Computed values

Crystal, Space group, Case, Theory, Remark, Result
CuVF6, P-1, -, r2SCAN meta-GGA, -, effective mass of electrons 3.50 m_0
Ta5Rh, Cmmm, -, r2SCAN meta-GGA, -, real part ε_1 of the complex permittivity for 633 nm light -6.8; ε_2 at 633 nm 24
Cu3Ga, Imm2, -, r2SCAN meta-GGA, -, Fermi-level density of states 0.26 per eV per atom
monoclinic CrYBr6, #5, -, r²SCAN+U+rVV10, -, hole mass m_h along the layers 3.8 m_0; effective hole mass for density of states calculations 2.9 m_0; N_V (300 K) 1.2e+20 cm^-3; E(VB) − E(VB−1) in the spin channel of the valence-band maximum 0.06 eV; absolute VBM↑–VBM↓ separation 0.08 eV
orthorhombic Y2BaTe4, #62, -, r²SCAN+rVV10 shifted to the HSE06 gap, -, "calculated absorption onset energy minus bandgap 0.75 eV; direct optical absorption onset E_onset at 10 μm⁻¹ 2.74 eV; direct optical absorption coefficient α at λ = 589 nm 0.84 per μm; ideal solar cell efficiency η (thickness L = 0.5 μm, direct absorption) 14.0 %"
monoclinic Au4Ag5Cu2, #10, -, r2SCAN meta-GGA, -, "color coordinate L* 86; CIE a* 3; color parameter b* 9; CIE 1976 a,b chroma 10"
triclinic C18H12CuS12, #2, -, r²SCAN+rVV10, -, "intraband plasma frequency 0.91 eV; Fermi-surface rms average of v_F 2.51 ×10⁵ m/s; figure of merit ρ_0λ 157 ×10⁻¹⁶ Ω m²; ω_p,min 0.48 eV; Drude plasma energy (maximum over directions) 1.35 eV; resistivity × MFP along the best axis 76.5 ×10⁻¹⁶ Ω m²"
tetragonal Pd9HfLa2, #123, -, r2SCAN meta-GGA, -, "intraband plasma frequency 3.80 eV; Fermi-surface rms average of v_F 6.52 ×10⁵ m/s; figure of merit ρ_0λ 24.8 ×10⁻¹⁶ Ω m²; ω_p,min 3.76 eV; Drude plasma energy (maximum over directions) 3.87 eV; resistivity × MFP along the best axis 23.3 ×10⁻¹⁶ Ω m²"
hexagonal PdBaTe, #187, -, r²SCAN+rVV10, -, NN Pd–Te separation 2.71 Å; NN Ba–Pd separation 3.52 Å; NN Ba–Te separation 3.52 Å
monoclinic UMnLi2Se4, #10, -, r2SCAN meta-GGA, -, mean Bader charge on lithium atoms 0.91 e; mean Bader charge on manganese atoms 1.20 e; mean Bader charge on uranium atoms 1.96 e; mean Bader charge on selenium atoms -1.24 e
Sc6SiP2S3, C2/m, -, r2SCAN meta-GGA, -, ε_2 at 3 eV excluding the intraband (Drude) term 8.0; ε_2 at 5 eV excluding the intraband (Drude) term 6.7
tetragonal Co2ThSi2, #139, -, r2SCAN meta-GGA, -, ε_2 at 3 eV excluding the intraband (Drude) term 11; ε_2 at 5 eV excluding the intraband (Drude) term 10
cubic Zr4CN3, #221, -, r2SCAN meta-GGA, "metallic, and in good metals electrons carry most of the heat", bulk modulus divided by modulus of rigidity 1.50; longitudinal sound velocity 8.28 km/s; S-wave velocity V_S 4.92 km/s; average sound velocity 5.45 km/s; characteristic Debye temperature Θ 703 K; minimum lattice thermal conductivity κ_min 1.9 W/m·K
braunite Mn7SiO12, -, -, r²SCAN+U, -, Curie temperature T_C 225 K; molecular-field ordering temperature 317 K; paramagnetic Curie–Weiss temperature 302 K; magnon band width 71 meV; spin wave stiffness D 66 meV Å²; exchange constant A 3.6 pJ/m
triclinic C12H16N6NiO2S2, #2, -, r²SCAN+rVV10, -, N_V (300 K) 7.1e+20 cm^-3; E(VB) − E(VB−1) in the spin channel of the valence-band maximum 0.03 eV; absolute VBM↑–VBM↓ separation 0.00 eV
orthorhombic Ga5AgCa2, #63, -, r2SCAN meta-GGA, -, NN Ag–Ga separation 2.54 Å; minimum Ga–Ga interatomic distance 2.56 Å; NN Ca–Ga separation 3.10 Å; NN Ca–Ag separation 3.24 Å
monoclinic C16H14MnN8, #14, -, r²SCAN+rVV10, -, formation enthalpy 0.00 eV per atom
tetragonal Au8Sb, #139, 121Sb Mössbauer spectroscopy, r2SCAN meta-GGA, -, isomeric shift of Sb referred to InSb -3.52 mm/s; nuclear quadrupole coupling constant of antimony 0.91 mm/s
orthorhombic Ag3IBr2, #44, -, r²SCAN+rVV10, -, formation enthalpy -0.32 eV per atom
hexagonal Ga3FeSc2, #194, -, r2SCAN meta-GGA, -, largest sphere-integrated spin magnetisation 2.54 μ_B; energy of the lowest competing magnetic order relative to the lowest altermagnetic order -19 meV per magnetic atom
monoclinic In4Ni2Mg3, #12, -, r2SCAN meta-GGA, -, number of 3d electrons per nickel atom in filled states 9.0; occupied Ni 3d band center relative to the Fermi level -1.61 eV; number of 5s electrons per indium atom in filled states 1.3; occupied In 5s band center relative to the Fermi level -5.73 eV; number of 5p electrons per indium atom in filled states 2.7; occupied In 5p band center relative to the Fermi level -3.12 eV
tetragonal Tc2BaF11, #140, -, r2SCAN meta-GGA, -, average Bader volume per Ba atom 25.0 Å³; average Bader volume per Tc atom 9.9 Å³; average Bader volume per F atom 15.3 Å³
rhombohedral ScYPTe, #160, -, r2SCAN meta-GGA, -, elastic shear modulus 53.5 GPa; tensile modulus 131 GPa; Poisson ratio 0.23; density ρ 5.08 g cm⁻³; B 79.6 GPa; Ranganathan–Ostoja-Starzewski anisotropy index 0.08
tetragonal BiInSr2N, #123, -, r²SCAN+rVV10, -, Sr 4d projected DOS at the Fermi level (states/eV per Sr atom) 0.057; In 5s projected DOS at the Fermi level (states/eV per In atom) 0.15; In 5p projected DOS at the Fermi level (states/eV per In atom) 0.13; Bi 6s projected DOS at the Fermi level (states/eV per Bi atom) 0.014; Bi 6p projected DOS at the Fermi level (states/eV per Bi atom) 0.12; N 2p projected DOS at the Fermi level (states/eV per N atom) 0.14